Calculated properties

ωB97M(2)//PBE0-D3(BJ) run on gas-phase reaction Cr(Me-amd)3 + H2O → Cr(OH)(Me-amd)2 + HMe-amd, Me-amd: N,N'-dimethylacetamidinato (remark: not checked against measurements; the saddle lies below the separated products; a lower saddle may have been missed; the barrier from the reactants' complex may be much higher) finished: activation enthalpy at 298 K (one step, from separated reactants) = 25.1 kJ/mol
HSE06 run on AlN, Va_Al center, charge -1, spin 1, about Cs symmetry, nucleus: N with 3 Al at 1.79 to 1.82 Å, 3.37 Å from the atom with the most spin, mean of 2 alike finished: principal ¹⁴N hyperfine value (smallest in size) = 1.64 MHz, principal ¹⁴N hyperfine value (middle in size) = 2.02 MHz, principal ¹⁴N hyperfine value (largest in size) = 9.43 MHz, core-polarization part of the isotropic ¹⁴N hyperfine coupling = -2.60 MHz
r²SCAN run on amorphous InGaZnO4, O atom (of a hydroxyl; neighbours Ga at 1.90 Å (which has 4 O), In at 2.17 Å (5 O); H at 0.981 Å; 0.98 Å from the defect) at interstitial H (charge +1; as a hydroxyl; nearest metals Ga at 2.5 Å, Ga at 2.6 Å, In at 2.6 Å, Ga at 2.9 Å and Zn at 3.1 Å) (remark: not checked against measurements; a learned potential made the glass; without the cell's charged background, about 0.2 eV higher per unit of positive charge; with the core hole its sign may differ) finished: initial-state O 1s binding-energy shift (relative to its element's mean in the defect-free film) = 1.08 eV, initial-state O 1s binding-energy shift (relative to the same atom without the defect) = 2.12 eV
one-shot HSE06 on r²SCAN+rVV10 orbitals and geometries run on a free-standing (100) film of 6 cation layers cut from brookite (Pbca) TiO2, indexed on a 9.2 × 5.4 × 5.1 Å cell, with 3 HF taken up on each face per 28 Å² cell (remark: not checked against measurements; some molecules are loosely bound and turn easily; sensitive to the arrangement of H; the k-mesh can miss a band edge) finished: ionisation energy (mean of both faces) = 8.77 eV
DD-PBE0 on HSE06 geometries run on monoclinic HfO₂, In_Hf center, charge 0, spin 1/2, about C1 symmetry, nucleus: O with 3 Hf at 2.09 to 2.15 Å and 1 O at 2.33 Å, 2.33 Å from the atom with the most spin (remark: a lower, rearranged state exists) finished: isotropic ¹⁷O hyperfine coupling a = -43.9 MHz, axial ¹⁷O hyperfine coupling b (A∥ = a + 2b) = -49.2 MHz, quadrupole coupling eQVzz/h of ¹⁷O = -4.63 MHz, net spin on the atom (in its Voronoi cell) = 0.301 electrons
PBE0-D3(BJ)//ωB97X-D3(BJ) run on gas-phase dissociation ZrCl(OMe)3 → Zr(OMe)3 + Cl (remark: not checked against measurements) finished: bond dissociation energy at 0 K = 5.13 eV
r²SCAN+rVV10 run on hydroxylated tetragonal SrTiO3(001), SrO-ended, with 3.3 OH that bridge two Sr and 3.3 lattice OH per nm², band of the O-H stretch of hydrogen-bonded OH bonded to two Sr and Ti (4 modes per cell), 1.2 nm² cell (remark: such values missed their lab check in r2SCAN+rVV10; the real surface's full reconstruction is left out) finished: harmonic wavenumber (intensity-weighted mean) = 2787 cm-1, harmonic wavenumber with D in place of H = 2041 cm-1
r²SCAN run on amorphous indium-zinc oxide (1:3 In:Zn), O atom (bonded to 1 In and 3 Zn; 2.82 Å from the defect) at interstitial H (charge +1; as a hydroxyl; nearest metals Zn at 2.3 Å, Zn at 2.3 Å, Zn at 2.5 Å, Zn at 2.5 Å and In at 2.6 Å) (remark: such values missed their lab check; a learned potential made the glass) finished: quadrupole coupling C_Q of ¹⁷O = -1.28 MHz, field-gradient asymmetry η = 0.88
rev-vdW-DF2 run on cyclo[C(CH₂CH₃)(O)CHCHCHCH](ad) → C5H4Et(ad) + O(ad) on nickel (111) (remark: this method missed its lab check) finished: activation barrier from the adsorbed reactant = 0.34 eV
RPBE//rev-vdW-DF2 run on the reaction CCCC* → 2 C2* on Ru(0001) (remark: the barrier may be too low, as DFT didn't follow the whole path) finished: activation barrier from the adsorbed reactant = 1.27 eV
transition-state theory on rev-vdW-DF2//r²SCAN+rVV10 (no better than guessing on published processes) run on amorphous WO₃ surface (4.1 OH nm⁻²) representing the native oxide on W compared with the amorphous SiO₂ surface (4.1 OH nm⁻²), initial uptake of tricarbonyl(trimethylenemethane)ruthenium after the inhibitor butylphosphonic acid (100 Pa; a layer with a one-molecule gap in each cell wherever it stays), precursor at 10 Pa (remark: this method missed its lab check on sticking probabilities; first steps on ideal surfaces, not a film's selectivity; one patch of a glass that a learned potential made; the limits are for a further step that takes 1 s or no time; the reference surface relaxed to a lower form; the slab has a lower form; this approach missed its lab check on selectivity; uptake on SiO2 may be too high; uptake on oxidised W is rough) finished: lower limit of log10 of the uptake rate on oxidised W over that on SiO2 (250 °C) = 8.0, lower limit of log10 of the uptake rate on oxidised W over that on SiO2 (350 °C) = 4.7, upper limit of log10 of the uptake rate on oxidised W over that on SiO2 (250 °C) = 10.7, upper limit of log10 of the uptake rate on oxidised W over that on SiO2 (350 °C) = 9.2
rev-vdW-DF2 run on Al(C₂H₅)₂ on Al/Rh-terminated RhAl(110) finished: shortest bond from adsorbate Al to surface Rh = 2.41 Å, shortest bond from adsorbate Al to surface Al = 2.90 Å, shortest bond from adsorbate C to surface Rh = 2.32 Å, longest Al-C bond length within the adsorbate = 2.24 Å, longest C-C bond length within the adsorbate = 1.54 Å
HISS run on substitutional fluorine impurity (F_O) in amorphous In-Ga-Zn-O of composition In:Ga:Zn = 10:1:1, at an O site originally bonded to In at 2.08 Å, Zn at 2.09 Å, In at 2.11 Å, In at 2.52 Å, Fermi level at the conduction band minimum, against ½F2 and ½O2 (remark: a learned potential made the glass; not checked against measurements; one site in one model; may include the glass's own relaxation; the ion has left its site, so it's more like an interstitial near a neutral vacancy) finished: formation energy (charge -1) = 0.37 eV
r²SCAN run on Si₄O₅N₂ on Si(001), Si dangling bond (backed by three Si, a model of the Pb1 centre) with added SH near the interface, 1.1 Å into the Si from interface 2 (remark: one site in one model; this method missed its lab check) finished: S-H bond length (charge state 0) = 1.336 Å, harmonic S-H stretch wavenumber (charge state 0) = 2702 cm-1, anharmonic S-H stretch wavenumber (charge state 0) = 2594 cm-1, harmonic S-D stretch wavenumber (charge state 0) = 1940 cm-1, anharmonic S-D stretch wavenumber (charge state 0) = 1885 cm-1
ωB97M-V//ωB97X-D3(BJ) run on gaseous LaBr2⁻, singlet, anion of: lanthanum dibromide finished: electronic energy of the triplet relative to the singlet = 0.37 eV
HSE06 run on O-vacancy defect in an a-In-Ga-O film composition of In:Ga = 1:1 (atomic), mean over 10 sites with 1 In + 2 Ga around the O site, Fermi level at the conduction band minimum, against ½O2 (remark: a learned potential made the glass; not checked against measurements; some of its traps are shallow in r2SCAN, and may ionise in a larger cell) finished: formation energy (charge 0) = 3.59 eV
ωB97M-V/SMD//B3LYP-D4 run on aqueous-phase reaction between Br₂ and S(GeH₃)(GeH₂OH) forming SBr(GeH₃) and GeH₂Br(OH), undissociated molecules at 1 mol/L in pure water, no explicit solvent (remark: checked against only a few measurements) finished: Gibbs energy of reaction at 25 °C = -74.7 kJ/mol, electronic energy of reaction = -69.3 kJ/mol
rev-vdW-DF2 run on COH(ads) → CO(ads) + H(ads) on the Ir(111) surface (remark: this method missed its lab check) finished: activation barrier from the adsorbed reactant = 1.08 eV
r²SCAN-D4//ωB97X-D3(BJ) run on gas-phase dissociative ionization e⁻ + iPr-amd → (CH3)2CHNCNCH(CH3)2⁺ + CH3 + 2 e⁻, parent molecule: the neutral radical of the N,N'-diisopropylacetamidinato ligand (remark: not checked against measurements) finished: thermochemical threshold energy at 0 K = 9.04 eV
rev-vdW-DF2 run on reaction Al(EtCp)Cl* → AlCl* + (EtCp)* on Al/Ni-terminated NiAl(110) (remark: this method missed its lab check; the saddle has no imaginary mode on a rigid slab) finished: activation barrier from the adsorbed reactant = 0.49 eV
optB88-vdW//rev-vdW-DF2 run on the reaction AlH3I* → AlH2I* + H* on Al-terminated γ-TiAl(110) (remark: this method puts whole depositions too far uphill; a bond is so stretched that an adsorbate may be little more than its pieces) finished: reaction energy (each species adsorbed separately) = -0.26 eV
rev-vdW-DF2 run on bare Cu(111) substrate, ordered monolayer of the carboxylic acid C13H23F3O2 (R-COOH → RCOO* + ½ H2, R = 12,12,12-trifluorododecyl), 3.04 molecules per nm², 1 per cell (remark: this kind of calculation missed its lab check; such tilts were far too large) finished: tilt of the tails from the surface normal = 57 degrees
rev-vdW-DF2//r²SCAN+rVV10 run on fluorinated β-Ga₂O₃ (010) surface with an F coverage of 11.6 nm⁻², reaction Ga(HCOO)2* + F* + HCOOH(g) → Ga(HCOO)3* + HF(g) at a top Ga atom (originally bonded to 3 F and 2 O), 1.37 nm² cell (remark: not checked against measurements; a state may be metastable; the surface is metastable, as it has a lower form) finished: reaction energy of the ligand's uptake = 0.17 eV
r²SCAN+rVV10 run on bare α-Al₂O₃ (0001) substrate, surface Al atom (bonded to 3 O, and to N of the adsorbate; 0.3 Å above the adsorbate-free surface's top heavy atom) beside intact adsorbed NMe3, coverage 0.73 per nm² finished: bond length Al-O = 1.72 Å, bond length Al-N (to the adsorbate) = 1.97 Å